Mg2Zn3Al (R-3m), +1.6% equibiaxial strain in (0001), other strain components zero by PET-OMAD-S (machine-learned potential) => strain energy 4.022 meV per atom, average in-plane stress (σ_xx + σ_yy)/2 (tensile > 0) 2.343 GPa
NaGeSb (P63mc), biaxially strained by +1% in the (0001) plane by GGA-PBEsol => strain energy 1.153 meV per atom, average in-plane stress (σ_xx + σ_yy)/2 (tensile > 0) 0.656 GPa
Be2CdZn2S5 (R3m), +3% equibiaxial strain in (11-20), other strain components zero by MACE-MPA-0 (machine-learned potential) => strain energy 17.39 meV per atom, average in-plane stress (σ_xx + σ_yy)/2 (tensile > 0) 4.560 GPa
BeSe (beryllium selenide) (P42/mnm), uniaxial strain ε = -2% along [001] by PET-MAD-S 1.6 (machine-learned potential) => strain energy 3.111 meV per atom, uniaxial stress (tension positive) -2.865 GPa
Sr2CaSnTe2Se2 (P2/m), +1.2% [001]/[010] shear strain by r²SCAN => strain energy 0.375 meV per atom, shear stress τ 0.310 GPa
HgZn3STe3 (P3m1), biaxially strained by +1.6% in the (10-10) plane by r²SCAN => strain energy 3.813 meV per atom, average in-plane stress (σ_xx + σ_yy)/2 (tensile > 0) 1.340 GPa
CuSi2P3 (Imm2), biaxially strained by -3% in the (100) plane by mBEEF => strain energy 23.27 meV per atom, average in-plane stress (σ_xx + σ_yy)/2 (tensile > 0) -7.147 GPa
HgCdC4N4S4 (I-4), +3% uniaxial strain along [100] by LDA => strain energy 1.181 meV per atom, uniaxial stress (tension positive) 0.752 GPa
GaAl2P2As (I-4m2), +4.5% uniaxial strain along [110] by PET-MAD-S 1.6 (machine-learned potential) => strain energy 11.12 meV per atom, uniaxial stress (tension positive) 3.886 GPa
YInGa2N4 (I-4), biaxially strained by -2.4% in the (001) plane by GGA-PBEsol => strain energy 6.518 meV per atom, average in-plane stress (σ_xx + σ_yy)/2 (tensile > 0) -3.295 GPa
CdI2-type tin diselenide, biaxially strained by +3% in the (0001) plane by rev-vdW-DF2 => strain energy 13.38 meV per atom, average in-plane stress (σ_xx + σ_yy)/2 (tensile > 0) 2.506 GPa
Ga2At3 (I41/amd), -0.75% biaxial strain in the (110) plane by GGA-PBEsol => strain energy 0.418 meV per atom, average in-plane stress (σ_xx + σ_yy)/2 (tensile > 0) -0.262 GPa
ZnInAsSe (R3m), biaxially strained by -0.5% in the (0001) plane by GGA-PBEsol => strain energy 0.637 meV per atom, average in-plane stress (σ_xx + σ_yy)/2 (tensile > 0) -0.588 GPa
InGa5Sb6 (R3), biaxially strained by -2% in the (0001) plane by r²SCAN => strain energy 9.544 meV per atom, average in-plane stress (σ_xx + σ_yy)/2 (tensile > 0) -2.668 GPa
Rb4Li2BiSb (Amm2), uniaxial strain ε = +3% along [001] by GGA-PBEsol => strain energy 1.780 meV per atom, uniaxial stress (tension positive) 0.484 GPa
ZrSSe (P3m1), biaxially strained by +1% in the (0001) plane by vdW-DF => strain energy 2.159 meV per atom, average in-plane stress (σ_xx + σ_yy)/2 (tensile > 0) 1.264 GPa